DFT results

Calculations on BaAl2Sn2 (space group Pnma) with r2SCAN meta-GGA yield a per-atom electron population of the occupied Ba(5p) states of 6.0, an occupied Ba 5p band center relative to the Fermi level of -14.55 eV, a per-atom electron population of the occupied Al(3p) states of 2.1, an occupied Al 3p band center relative to the Fermi level of -3.70 eV, a per-atom electron population of the occupied Sn(5s) states of 1.3 and an occupied Sn 5s band center relative to the Fermi level of -7.89 eV.
Calculations on Y2CuB2 (space group Cmmm) with r2SCAN meta-GGA yield a per-atom electron population of the occupied Y(4d) states of 2.1, an occupied Y 4d band center relative to the Fermi level of -2.30 eV, a per-atom electron population of the occupied Cu(3d) states of 9.7, an occupied Cu 3d band center relative to the Fermi level of -3.04 eV, a per-atom electron population of the occupied B(2p) states of 2.5 and an occupied B 2p band center relative to the Fermi level of -3.44 eV.
With r2SCAN meta-GGA, we obtain for K2P2O5F2 (space group C2/c) a per-atom electron population of the occupied F(2p) states of 5.5 and a normalized first moment of the occupied F 2p projected density of states about the VBM of -5.20 eV.
Calculations on Sr2PdSi2 (space group C2/m) with r2SCAN meta-GGA yield a per-atom electron population of the occupied Pd(4d) states of 9.5, an occupied Pd 4d band center relative to the Fermi level of -3.21 eV, a per-atom electron population of the occupied Si(3p) states of 3.5 and an occupied Si 3p band center relative to the Fermi level of -2.17 eV.
With r²SCAN+rVV10, we obtain for MnSbO2At (space group P21/m) a per-atom electron population of the occupied Mn(3d) states of 5.3, a normalized first moment of the occupied Mn 3d projected density of states about the VBM of -2.71 eV, a per-atom electron population of the occupied Sb(5s) states of 1.6, a normalized first moment of the occupied Sb 5s projected density of states about the VBM of -7.84 eV, a per-atom electron population of the occupied Sb(5p) states of 1.6 and a normalized first moment of the occupied Sb 5p projected density of states about the VBM of -5.10 eV.
With r2SCAN meta-GGA, we obtain for Co2Ni (space group Immm) a per-atom electron population of the occupied Co(3d) states of 7.7, an occupied Co 3d band center relative to the Fermi level of -2.91 eV, a per-atom electron population of the occupied Ni(3d) states of 8.8 and an occupied Ni 3d band center relative to the Fermi level of -2.40 eV.
With r2SCAN meta-GGA, we obtain for Mo13Cr3 (space group Amm2) a per-atom electron population of the occupied Mo(4d) states of 5.2, an occupied Mo 4d band center relative to the Fermi level of -2.91 eV, a per-atom electron population of the occupied Cr(3d) states of 5.0 and an occupied Cr 3d band center relative to the Fermi level of -2.32 eV.
With r2SCAN meta-GGA, we obtain for Sr2IrSnN (space group P4/mmm) a per-atom electron population of the occupied N(2p) states of 4.2 and an occupied N 2p band center relative to the Fermi level of -4.86 eV.
With r2SCAN meta-GGA, we obtain for BiCuW2O8 (space group P-1) a per-atom electron population of the occupied Bi(6s) states of 1.8, a normalized first moment of the occupied Bi 6s projected density of states about the VBM of -9.83 eV, a per-atom electron population of the occupied Bi(6p) states of 1.1, a normalized first moment of the occupied Bi 6p projected density of states about the VBM of -6.23 eV, a per-atom electron population of the occupied Cu(3d) states of 9.6 and a normalized first moment of the occupied Cu 3d projected density of states about the VBM of -0.77 eV.
With r2SCAN meta-GGA, we obtain for Mg2CuGe2 (space group C2/m) a per-atom electron population of the occupied Cu(3d) states of 9.7, an occupied Cu 3d band center relative to the Fermi level of -3.80 eV, a per-atom electron population of the occupied Ge(4s) states of 1.6, an occupied Ge 4s band center relative to the Fermi level of -8.93 eV, a per-atom electron population of the occupied Ge(4p) states of 3.8 and an occupied Ge 4p band center relative to the Fermi level of -3.35 eV.
With r2SCAN meta-GGA, we obtain for Ti6GaGe (space group P-6m2) a per-atom electron population of the occupied Ti(3d) states of 3.0, an occupied Ti 3d band center relative to the Fermi level of -1.42 eV, a per-atom electron population of the occupied Ga(4s) states of 1.2, an occupied Ga 4s band center relative to the Fermi level of -7.15 eV, a per-atom electron population of the occupied Ga(4p) states of 2.8 and an occupied Ga 4p band center relative to the Fermi level of -2.68 eV.
Calculations on Hf6NbSn2 (space group P-62m) with r2SCAN meta-GGA yield a per-atom electron population of the occupied Hf(5d) states of 3.0, an occupied Hf 5d band center relative to the Fermi level of -1.90 eV, a per-atom electron population of the occupied Nb(4d) states of 4.5, an occupied Nb 4d band center relative to the Fermi level of -2.10 eV, a per-atom electron population of the occupied Sn(5s) states of 1.3 and an occupied Sn 5s band center relative to the Fermi level of -8.22 eV.
With r2SCAN meta-GGA, we obtain for BaAgIrF6 (space group P312) a per-atom electron population of the occupied F(2p) states of 5.6 and a normalized first moment of the occupied F 2p projected density of states about the VBM of -5.10 eV.
Calculations on LaCu3Ti4O12 (space group Im-3) with r²SCAN+U yield a per-atom electron population of the occupied La(5d) states of 1.2, an occupied La 5d band center relative to the Fermi level of -5.09 eV, a per-atom electron population of the occupied La(4f) states of 0.2, an occupied La 4f band center relative to the Fermi level of -3.97 eV, a per-atom electron population of the occupied Cu(3d) states of 9.4 and an occupied Cu 3d band center relative to the Fermi level of -4.12 eV.
Calculations on Ba2RuIrGa6 (space group Fm-3m) with r2SCAN meta-GGA yield a per-atom electron population of the occupied Ba(5p) states of 5.9, an occupied Ba 5p band center relative to the Fermi level of -14.09 eV, a per-atom electron population of the occupied Ru(4d) states of 7.5, an occupied Ru 4d band center relative to the Fermi level of -3.20 eV, a per-atom electron population of the occupied Ir(5d) states of 8.0 and an occupied Ir 5d band center relative to the Fermi level of -3.92 eV.
Calculations on BaAg6Au6 (space group Immm) with r2SCAN meta-GGA yield a per-atom electron population of the occupied Ba(5p) states of 6.0, an occupied Ba 5p band center relative to the Fermi level of -13.88 eV, a per-atom electron population of the occupied Ag(4d) states of 9.9, an occupied Ag 4d band center relative to the Fermi level of -4.66 eV, a per-atom electron population of the occupied Au(5d) states of 9.8 and an occupied Au 5d band center relative to the Fermi level of -4.52 eV.
Calculations on K2NaTlF6 (space group Fm-3m) with r2SCAN meta-GGA yield a per-atom electron population of the occupied K(3p) states of 6.0, a normalized first moment of the occupied K 3p projected density of states about the VBM of -10.22 eV, a per-atom electron population of the occupied Tl(6s) states of 0.6, a normalized first moment of the occupied Tl 6s projected density of states about the VBM of -4.34 eV, a per-atom electron population of the occupied Tl(6p) states of 0.5 and a normalized first moment of the occupied Tl 6p projected density of states about the VBM of -2.14 eV.
Calculations on AlCrIrO6 (space group P42nm) with r²SCAN+U yield a per-atom electron population of the occupied Al(3p) states of 0.6, a normalized first moment of the occupied Al 3p projected density of states about the VBM of -5.25 eV, a per-atom electron population of the occupied Cr(3d) states of 4.0, a normalized first moment of the occupied Cr 3d projected density of states about the VBM of -2.83 eV, a per-atom electron population of the occupied Ir(5d) states of 6.3 and a normalized first moment of the occupied Ir 5d projected density of states about the VBM of -4.21 eV.
Calculations on CrPaSiO6 (space group P-31c) with r²SCAN+U yield a per-atom electron population of the occupied Si(3p) states of 0.8, a normalized first moment of the occupied Si 3p projected density of states about the VBM of -5.44 eV, a per-atom electron population of the occupied O(2p) states of 4.8 and a normalized first moment of the occupied O 2p projected density of states about the VBM of -3.11 eV.
Calculations on Ca5Sb4 (space group Cmce) with r²SCAN+rVV10 yield a per-atom electron population of the occupied Sb(5s) states of 1.8, a normalized first moment of the occupied Sb 5s projected density of states about the VBM of -8.95 eV, a per-atom electron population of the occupied Sb(5p) states of 4.7 and a normalized first moment of the occupied Sb 5p projected density of states about the VBM of -2.10 eV.
With r²SCAN+U+rVV10, we obtain for ordered Cs0.5K0.5MnBr3 (space group C2/c) a per-atom electron population of the occupied Br(4p) states of 5.7 and a normalized first moment of the occupied Br 4p projected density of states about the VBM of -1.26 eV.
Calculations on Nb5Ge3C (space group P63/mcm) with r2SCAN meta-GGA yield a per-atom electron population of the occupied C(2p) states of 3.1 and an occupied C 2p band center relative to the Fermi level of -4.37 eV.
With r2SCAN meta-GGA, we obtain for CaLaPdPt (space group F-43m) a per-atom electron population of the occupied Pt(5d) states of 9.2 and an occupied Pt 5d band center relative to the Fermi level of -3.18 eV.
Calculations on ZnCoGeO4 (space group P4122) with r²SCAN+U yield a per-atom electron population of the occupied Zn(3d) states of 9.9, a normalized first moment of the occupied Zn 3d projected density of states about the VBM of -4.57 eV, a per-atom electron population of the occupied Co(3d) states of 7.2, a normalized first moment of the occupied Co 3d projected density of states about the VBM of -2.63 eV, a per-atom electron population of the occupied Ge(4s) states of 0.6 and a normalized first moment of the occupied Ge 4s projected density of states about the VBM of -8.28 eV.
Calculations on Ca2Pd2Hg (space group Immm) with r2SCAN meta-GGA yield a per-atom electron population of the occupied Pd(4d) states of 9.6, an occupied Pd 4d band center relative to the Fermi level of -2.91 eV, a per-atom electron population of the occupied Hg(5d) states of 9.9 and an occupied Hg 5d band center relative to the Fermi level of -7.77 eV.
With r²SCAN+rVV10, we obtain for CsTbS2 (space group R-3m) a per-atom electron population of the occupied Cs(5p) states of 6.0, a normalized first moment of the occupied Cs 5p projected density of states about the VBM of -7.97 eV, a per-atom electron population of the occupied Tb(5d) states of 1.8, a per-atom electron population of the occupied S(3p) states of 4.9 and a normalized first moment of the occupied S 3p projected density of states about the VBM of -1.37 eV.
With r2SCAN meta-GGA, we obtain for YSc3Rh (space group Pmmn) a per-atom electron population of the occupied Y(4d) states of 2.3, an occupied Y 4d band center relative to the Fermi level of -1.23 eV, a per-atom electron population of the occupied Sc(3d) states of 1.8, an occupied Sc 3d band center relative to the Fermi level of -1.30 eV, a per-atom electron population of the occupied Rh(4d) states of 8.4 and an occupied Rh 4d band center relative to the Fermi level of -2.86 eV.
Calculations on C19H6F6O6 (space group P21) with r²SCAN+rVV10 yield a per-atom electron population of the occupied F(2p) states of 5.2 and a normalized first moment of the occupied F 2p projected density of states about the VBM of -5.51 eV.
Calculations on SrAgSn2 (space group Cmcm) with r2SCAN meta-GGA yield a per-atom electron population of the occupied Ag(4d) states of 9.8, an occupied Ag 4d band center relative to the Fermi level of -5.35 eV, a per-atom electron population of the occupied Sn(5s) states of 1.6, an occupied Sn 5s band center relative to the Fermi level of -7.47 eV, a per-atom electron population of the occupied Sn(5p) states of 3.2 and an occupied Sn 5p band center relative to the Fermi level of -2.61 eV.
With r²SCAN+U, we obtain for Ba2Co(BO3)2 (space group C2/m) a per-atom electron population of the occupied O(2p) states of 5.1 and a normalized first moment of the occupied O 2p projected density of states about the VBM of -3.03 eV.
With r2SCAN meta-GGA, we obtain for YCo5P3 (space group Pnma) a per-atom electron population of the occupied Y(4d) states of 2.5, an occupied Y 4d band center relative to the Fermi level of -3.57 eV, a per-atom electron population of the occupied Co(3d) states of 7.9, an occupied Co 3d band center relative to the Fermi level of -2.13 eV, a per-atom electron population of the occupied P(3p) states of 3.7 and an occupied P 3p band center relative to the Fermi level of -5.26 eV.
With r2SCAN meta-GGA, we obtain for SrRhGa4 (space group Pmma) a per-atom electron population of the occupied Rh(4d) states of 8.4, an occupied Rh 4d band center relative to the Fermi level of -3.00 eV, a per-atom electron population of the occupied Ga(4s) states of 1.2, an occupied Ga 4s band center relative to the Fermi level of -6.19 eV, a per-atom electron population of the occupied Ga(4p) states of 2.2 and an occupied Ga 4p band center relative to the Fermi level of -3.12 eV.